DFT results

A Zn atom (bonded to 4 O at 1.92 to 2.02 Å) in amorphous In-Zn oxide (In:Zn = 1:2) (defect-free, quenched sample 1) was studied in r²SCAN with semicore states (remark: such values missed their lab check; a learned potential made the glass), where its ⁶⁷Zn quadrupolar coupling constant C_Q equals 30.6 MHz. A Zn atom (neighbours O at 1.94, 2.01 and 2.05 Å; H at 1.64 Å; nearest metal In at 3.10 Å; 1.64 Å from the defect) at an O vacancy holding one H (charge -1; as H on metal; the missing O was bonded to 2 In and 2 Zn; nearest metals Ga at 1.6 Å, In at 1.6 Å, Zn at 2.1 Å, Ga at 3.2 Å and Zn at 3.4 Å) in amorphous oxide with a metal composition of In:Ga:Zn = 3:1:1 was studied in HSE06 on r²SCAN geometries (remark: such values missed their lab check; a learned potential made the glass; it may ionize in a larger cell; metals trap two of the electrons, and in HSE06 such forms are almost never as stable as charge +1; the sign means little, as η is near 1), where its ⁶⁷Zn quadrupolar coupling constant C_Q equals 19.1 MHz and its η$_{Q}$ equals 0.98.